## Ba₂TiTaO₆ (space group #71)
r2SCAN+U results
distance to the next valence band of its spin: 2.68 eV

## K₃V₂Cl₇ (space group #139)
r2SCAN+U+rVV10 results
distance to the next valence band of its spin: 0.00 eV

## CrTiTaO₆ (space group #102)
r2SCAN+U results
distance to the next valence band of its spin: 0.00 eV

## CoInF₆ (space group #2)
r2SCAN+U results
distance to the next valence band of its spin: 0.06 eV

## Li4TiOsO6 (space group C2)
DFT (r2SCAN) results
distance to the next valence band of its spin: 0.31 eV

## NaV₂O₅ (space group #31)
r2SCAN+U results
distance to the next valence band of its spin: 0.00 eV

## Tl₅UTe₅ (space group #2)
r2SCAN+rVV10 results
distance to the next valence band of its spin: 0.19 eV

## KZn₂PuCl₈ (space group #148)
r2SCAN+rVV10 results
distance to the next valence band of its spin: 0.19 eV
distance to the valence top of the other spin: 1.30 eV